DFT results

aqueous [Ni(C3H4N2)3(H2O)3]²⁺, octahedral, triplet, ligand bound by 3 ring N, protonated at ring N ×3; ligand, in any protonation state: imidazole
functional: ωB97M-V/SMD//B3LYP-D4 with no outer waters
lowest Wiberg bond order from Ni to the ligand's ring N: 0.22
highest Wiberg bond order from Ni to the ligand's ring N: 0.23
Wiberg bond index (WBI) of the Ni–water bond: 0.13